- surface reaction RhCl(PF₃)_ads → RhCl_ads + PF₃_ads on Rh(111) with an O precoverage of 6.0 × 10¹⁴ atoms/cm², 1.01 nm² of surface per periodic cell: optB88-vdW//rev-vdW-DF2 (remark: the same calculation in rev-vdW-DF2 missed its lab check on clean surfaces' barriers; the barrier may be too high, as the path starts above the reactants' lowest state; the layer rearranges into a higher form than its reference, and a lower one may exist; the barrier may be too low, as DFT didn't follow the whole path) energy barrier for the surface reaction from the adsorbed initial state 0.97 eV, reverse reaction barrier with respect to separately adsorbed products 1.41 eV, coverage-induced shift of the transition-state energy from its clean-surface value, both relative to the gas phase 1.33 eV
- loss of one H atom from adsorbed Si₃H₈ to the surface, forming SiH₃SiHSiH₃* and H*, on Si-terminated WSi₂(112) in the tetragonal phase: r2SCAN+rVV10//rev-vdW-DF2 (remark: the same calculation in rev-vdW-DF2 missed its lab check) energy barrier for the surface reaction from the adsorbed initial state 0.32 eV, transition-state energy relative to the gas-phase reactant -0.20 eV
- elementary step CH₃C(O)CHCHCHCH* + * → CH₂C(O)CHCHCHCH* + H* on Ir(211): r2SCAN+rVV10//rev-vdW-DF2 (remark: the same calculation in rev-vdW-DF2 missed its lab check) energy barrier for the surface reaction from the adsorbed initial state 0.32 eV
- the reaction MoH2(Cp)* → MoH2* + (Cp)* on Mo(110): r2SCAN+rVV10//rev-vdW-DF2 (remark: the same calculation in rev-vdW-DF2 missed its lab check) energy barrier for the surface reaction from the adsorbed initial state 0.43 eV
- the reaction Ti(N(CH3)2)2(Cp)* → Ti(N(CH3)2)2* + (Cp)* on Si-terminated C49-TiSi2(021) (axes a < c < b): RPBE//rev-vdW-DF2 (remark: only an estimate, as no saddle converged) energy barrier for the surface reaction from the adsorbed initial state 1.15 eV
- SiF₃CH₃* dissociation to SiF₂CH₃* + F* on Ni-terminated δ-Ni₂Si(100) (cell axes ordered b < a < c): RPBE//rev-vdW-DF2 (remark: the saddle is mainly another motion than the bond's breaking; the reactant is unbound in this method, so this means little) energy barrier for the surface reaction from the adsorbed initial state 1.24 eV
- ligand dissociation step on Cu(111) (SiH₂OC(CF₃)(CHC(CF₃)(O))* → hfac* + SiH₂*), hfac: hexafluoroacetylacetonate: rev-vdW-DF2 (remark: this method missed its lab check) energy barrier for the surface reaction from the adsorbed initial state 0.62 eV
- the reaction TiH(NH2)Cl* → TiHCl* + NH2* on N/Ti-terminated TiN(100): r2SCAN+rVV10//rev-vdW-DF2 (remark: the same calculation in rev-vdW-DF2 missed its lab check) energy barrier for the surface reaction from the adsorbed initial state 1.52 eV
- elementary step CH₄* + * → CH₃* + H* on Pt(111): optB88-vdW//rev-vdW-DF2 (remark: the same calculation in rev-vdW-DF2 missed its lab check) energy barrier for the surface reaction from the adsorbed initial state 0.78 eV, transition-state energy relative to the gas-phase reactant 0.59 eV
- the reaction AlH2(dmap)* → AlH(dmap)* + H* on Al/Ni-terminated NiAl(110), dmap: 1-dimethylamino-2-propoxide: RPBE//rev-vdW-DF2 energy barrier for the surface reaction from the adsorbed initial state 0.14 eV, transition-state energy relative to the gas-phase reactant -0.76 eV
- reaction H2* → 2 H* on Ru(0001) precovered with 1.3 chd per nm², 1.59 nm² cell, chd: 1,3-cyclohexadiene: rev-vdW-DF2 (remark: this method missed its lab check on clean surfaces' barriers; the search may have missed a lower arrangement of the layer) energy barrier for the surface reaction from the adsorbed initial state 0.07 eV, reverse reaction barrier with respect to separately adsorbed products 0.80 eV, transition-state energy relative to the gas-phase reactant -0.40 eV
- the reaction CH3CHCH* → CH2CHCH* + H* on Si-terminated CoSi2(111): optB88-vdW//rev-vdW-DF2 (remark: the same calculation in rev-vdW-DF2 missed its lab check) energy barrier for the surface reaction from the adsorbed initial state 1.26 eV
- H transfer from adsorbed SiH₂F₂ to the Ni/Si-terminated NiSi(010) surface (unit cell with b < a < c) to give SiHF₂* and H*: r2SCAN+rVV10//rev-vdW-DF2 (remark: the same calculation in rev-vdW-DF2 missed its lab check) energy barrier for the surface reaction from the adsorbed initial state 0.21 eV, transition-state energy relative to the gas-phase reactant -0.85 eV
- reaction H2* → 2 H* on Al-terminated θ-CuAl2(001) precovered with 8.2 CH3 per nm², 1.46 nm² of surface per periodic cell: rev-vdW-DF2 (remark: this method missed its lab check on clean surfaces' barriers; the surface itself rearranges) energy barrier for the surface reaction from the adsorbed initial state 0.94 eV, reverse reaction barrier with respect to separately adsorbed products 1.23 eV, transition-state energy relative to the gas-phase reactant 0.88 eV, coverage-induced shift of the transition-state energy from its clean-surface value, both relative to the gas phase 0.30 eV
- reaction Al(N(CH3)2)3* → Al(N(CH3)2)2* + N(CH3)2* on Al/Rh-terminated RhAl(110) precovered with 12.4 F per nm², 1.77 nm² of surface per periodic cell: optB88-vdW//rev-vdW-DF2 (remark: the same calculation in rev-vdW-DF2 missed its lab check on clean surfaces' barriers; the surface itself rearranges; the layer rearranges into a higher form than its reference, and a lower one may exist; an adsorbed state may be short-lived; the layer has a lower arrangement that the search missed; the layer rearranges into a lower form than its reference; may include a further rebuilding of the surface) energy barrier for the surface reaction from the adsorbed initial state 0.35 eV
- fluorine transfer to the surface (SiF₃CH₃* → SiF₂CH₃* + F*) on tetragonal MoSi₂(112) with Si termination and an initial F adatom density of 14.5 nm⁻², 1.24 nm² of surface per periodic cell: r2SCAN+rVV10//rev-vdW-DF2 (remark: the same calculation in rev-vdW-DF2 missed its lab check on clean surfaces' barriers; the surface itself rearranges; the layer rearranges into a lower form than its reference; an adsorbed state may be short-lived; the layer has a lower arrangement that the search missed; counts from the reactant's rearranged layer; the top may be too high, as its layer is in a higher form than the reactant's; may include a further rebuilding of the surface) energy barrier for the surface reaction from the adsorbed initial state 2.61 eV
- TaN(101̄1) surface reaction Ta(NH₂)Cl* → Ta(NH)Cl* + H* (ε phase, N-terminated slab): r2SCAN+rVV10//rev-vdW-DF2 (remark: the same calculation in rev-vdW-DF2 missed its lab check) energy barrier for the surface reaction from the adsorbed initial state 0.90 eV
- C₂H₂* dissociation to CHC* + H* on Si-terminated RhSi(011), a MnP-type structure indexed with b < a < c: r2SCAN+rVV10//rev-vdW-DF2 (remark: the same calculation in rev-vdW-DF2 missed its lab check) energy barrier for the surface reaction from the adsorbed initial state 1.28 eV, transition-state energy relative to the gas-phase reactant -1.12 eV
- C₂H₂(ads) → 2 CH(ads) on Ni(111): rev-vdW-DF2 (remark: this method missed its lab check) energy barrier for the surface reaction from the adsorbed initial state 1.07 eV, transition-state energy relative to the gas-phase reactant -1.76 eV
- elementary step SiH₃Cl* + * → SiH₃* + Cl* on W(110): rev-vdW-DF2 (remark: this method missed its lab check; it probably has a faster way to split; only an estimate, as no saddle converged) energy barrier for the surface reaction from the adsorbed initial state 0.24 eV, transition-state energy relative to the gas-phase reactant -2.50 eV
- surface reaction cyclo[C(CH₂CH₃)(SiH)CHCHCHCH](ads) → cyclo[C(CH₂CH₃)(Si)CHCHCHCH](ads) + H(ads) on IrSi(011) (Si termination, b < a < c setting): optB88-vdW//rev-vdW-DF2 (remark: the same calculation in rev-vdW-DF2 missed its lab check) energy barrier for the surface reaction from the adsorbed initial state 0.24 eV
- reaction cyclo[C(CH3)(SiH2)CHCHCHCH]* → (MeCp)* + SiH2* on Sc/Si-terminated ScSi(010) (axes c < a < b): rev-vdW-DF2 (remark: this method missed its lab check; the program warned about an electronic state) energy barrier for the surface reaction from the adsorbed initial state 0.38 eV
- SiHCl₃_ads → SiHCl₂_ads + Cl_ads on silicon-terminated Mo₅Si₃(110): rev-vdW-DF2 (remark: this method missed its lab check) energy barrier for the surface reaction from the adsorbed initial state 0.32 eV, transition-state energy relative to the gas-phase reactant -0.06 eV
- AlH(CH₃)₂Br_ads → AlH(CH₃)₂_ads + Br_ads on aluminum-terminated Al₃Ti(110): rev-vdW-DF2 (remark: this method missed its lab check) energy barrier for the surface reaction from the adsorbed initial state 0.18 eV